| crystal | symmetry | method | result | measured |
|---|---|---|---|---|
| Ti6GeTe2 | P-62m | DFT (PBEsol) | mass density 6.51 g/cm³; density of states at the Fermi energy 1.38 per eV per atom | - |
| Cs2Hg5Br2Cl10 | C2/m | r2SCAN+rVV10 | magnetization M 0.00 Bohr magnetons per atom | - |
| Rb5Te3 | I4/m | r2SCAN+rVV10 | mass density 4.03 g/cm³; formation energy ΔE_cp relative to the most competing phases -19 meV atom⁻¹; E_coh per atom 2.63 eV/atom | - |
| SnCoEr | Pnma | DFT (PBE) | shear modulus 32.8 GPa; elastic modulus (E) 89 GPa | - |
| AcCs2Br5 | Cmcm | HSE06 hybrid DFT | computed minimum direct band gap 5.25 eV | - |
| TaAgCs2S4 | C2 | an optimally tuned hybrid (PBE-based) | tuned short-range Hartree–Fock exchange fraction 27.5 %; spread Ω of the Wannier function used in the optimal tuning 2.50 Å² | - |
| Hf3Se2S4 | C2/m | HSE06 with spin-orbit coupling | HSE06 direct–fundamental gap difference including SOC 0.69 eV; HSE06 energy gap without minus with spin-orbit interaction 0.08 eV | - |
| Dy2SiTe | Pm | r2SCAN meta-GGA | enthalpy of formation -1.26 eV/atom | - |
| bcc Sr | - | r2SCAN meta-GGA | enthalpy of formation 0.02 eV/atom | - |
| perovskite-type MnSiO3 | - | r2SCAN+U | mass density 5.04 g/cm³; formation energy ΔE_cp relative to the most competing phases 208 meV atom⁻¹ | MnSiO3 (rhodonite, triclinic, P-1): density 3.72 g/cm³ |
| RuYSrBaO6 | F-43m | r2SCAN meta-GGA | mass density 5.95 g/cm³; formation energy ΔE_cp relative to the most competing phases 22 meV atom⁻¹; E_coh per atom 5.85 eV/atom | - |
| FeGe2S5 | Ccc2 | r2SCAN meta-GGA | mean atomic volume 33.8 Å³ per atom | - |